{"formula": "bare Mo(110)", "case": "reaction Mo(cht)(CO)3 → Mo(cht)(CO)2* + CO* (Mo(cht)(CO)3 = tricarbonyl(cycloheptatriene)molybdenum) at a full inhibitor layer of trimethoxy(propyl)silane (bound by Si(nPr)(OMe)3 → SiC5H13O2* + CH2O* + ½ H2; 2.0 per nm²), less one molecule per cell,, 1.54 nm² cell, gas at 10 Pa", "xc": "transition-state theory on r2SCAN+rVV10", "remark": "not checked against measurements; a spectator ligand has slipped on or left its metal; an unconfirmed saddle; the inhibitors move aside, over an unknown barrier; with estimated vibrations", "log10 of the reverse rate constant in s⁻¹ (250 °C)": 12.5, "log10 of the reaction probability per collision (250 °C)": 0.0}
{"formula": "Cu2O(100) surface bearing 5.6 bridging OH groups per nm², representing the native oxide of copper", "case": "reaction O-H* + Hf(OtBu)4 → O-Hf(OtBu)3* + tBuOH (Hf(OtBu)4 = tetrakis(tert-butoxo)hafnium), 1.43 nm² periodic slab, gas held at 10 Pa", "xc": "transition-state theory on rev-vdW-DF2//r2SCAN+rVV10", "remark": "this method missed its lab check on sticking probabilities; crowded by its periodic images", "log10 of the reverse rate constant in s⁻¹ (250 °C)": 6.3, "log10 of the reaction probability per collision (250 °C)": -4.2}